First-principles data

[HISS] MnHfF6 in Fm-3m: calculated maximum gap around the Fermi energy = 6.827 eV, calculated E_gap (HOMO-LUMO) = 6.827 eV, maximum atom-resolved spin moment = 4.491 μ_B
[HISS] Be3O4Zn(100) surface in I-42m, 4.0 Å film (remark: doubtful: the cells may differ in a second way, such as a distortion that only some of them made, so their differences needn't come from the stated change): calculated lowest direct band-gap energy E_dir = 3.007 eV
[HISS] ordered Sn0.5Ge0.5Te(010) surface in Cm, 10.7 Å film: calculated bandgap energy = 0.74 eV
[HSE12s] Al5Si in P-62m: calculated bandgap energy = 0.00 eV
[HSE06] Ta3Nb3Co7 in R3m: density of states within about 0.4 eV of the Fermi energy = 0.688 states/eV per atom
[HISS] SiW(101) surface in P4/nmm, 11.0 Å film (remark: doubtful: it includes the strain energy of another functional's geometry): surface energy = 3.00 J/m^2
[HSE06] AlGeO5Y in Pbam, N incorporated on the O sublattice (N_O) (next to 2 Ge), 1 in 20: calculated maximum gap around the Fermi energy = 3.527 eV, calculated E_gap (HOMO-LUMO) = 2.024 eV, net μ_spin per cell = 1 μ_B, maximum atom-resolved spin moment = 0.564 μ_B
[r2SCAN+SOC] Mo5V4(110) surface in I4/mmm, 12.9 Å film: surface energy = 2.85 J/m^2
[PBEsol] AgMoO6Sr2 in C2/m: enthalpy of formation = -2.12 eV/atom
[HSE06] Al4CaIrSi2 in P4/mmm, Ta incorporated on the Ca sublattice (Ta_Ca), 1 in 4: density of states within about 0.4 eV of the Fermi energy = 0.265 states/eV per atom
[r2SCAN] YTi2Ga2 in I4/mmm, (100) surface, 6.0 Å film: surface energy = 1.72 J/m^2
[LDA] Ag3Br6Rb in P1, neutral Br vacancy (V_Br) (site 1 of 6), 30-atom cell, from the pure elements (remark: doubtful: it includes the strain energy of another functional's geometry): E_form = 1.62 eV